Simulation summary

We ran HSE06 on r2SCAN geometries on a Zn atom (bonded to 4 O at 1.94 to 1.99 Å) in indium zinc oxide (amorphous, 1 In per 5 Zn) (defect-free, quenched sample 4) (remark: such values missed their lab check; a learned potential made the glass) and found that its ⁶⁷Zn quadrupolar coupling constant C_Q is 8.4 MHz.
When a Zn atom (bonded to 4 O; 3.10 Å from the defect) at an O vacancy with one H 3.7 Å away (charge -1; as H on metal; the missing O was bonded to 1 In, 1 Ga and 2 Zn; the metals nearest to the vacant site are Zn at 1.6 Å, In at 2.0 Å, In at 2.2 Å, Zn at 2.3 Å and Ga at 3.0 Å) in amorphous indium gallium zinc oxide with an atomic ratio of In:Ga:Zn = 4:2:3 is calculated with HSE06 on r2SCAN geometries (remark: such values missed their lab check; a learned potential made the glass; it may ionize in a larger cell; metals trap two of the electrons, and in HSE06 such forms are almost never as stable as charge +1), the ⁶⁷Zn quadrupolar coupling constant C_Q is 15.9 MHz.
When a Zn atom (neighbours O at 1.98, 1.98 and 2.05 Å; H at 1.63 Å; nearest metal In at 3.16 Å; 1.63 Å from the defect) at an O vacancy holding two H (charge +2; as one H on metal and a hydroxyl; the missing O was bonded to 2 In and 1 Zn; nearest metals Zn at 1.9 Å, In at 2.3 Å, In at 2.5 Å, Zn at 2.7 Å and In at 3.4 Å) in amorphous In-Zn oxide (In:Zn = 5:1) is calculated with LAK on r2SCAN geometries (remark: such values missed their lab check; a learned potential made the glass; the sign means little, as η is near 1), the ⁶⁷Zn quadrupolar coupling constant C_Q is 11.3 MHz and the asymmetry parameter η of the electric field gradient tensor is 0.99.
When a Zn atom (neighbours O at 2.02, 2.05, 2.06 and 2.06 Å; H at 1.74 Å; nearest metal In at 2.99 Å; 1.74 Å from the defect) at interstitial H (charge -1; as H on metal; nearest metals Zn at 1.7 Å, In at 1.8 Å, In at 2.8 Å, In at 2.8 Å and Ga at 3.4 Å) in amorphous indium gallium zinc oxide with an atomic ratio of In:Ga:Zn = 3:1:2 is calculated with HSE06 on r2SCAN geometries (remark: such values missed their lab check; a learned potential made the glass; usually not the lowest form at this charge), the ⁶⁷Zn quadrupolar coupling constant C_Q is 13.5 MHz and the asymmetry parameter η of the electric field gradient tensor is 0.79.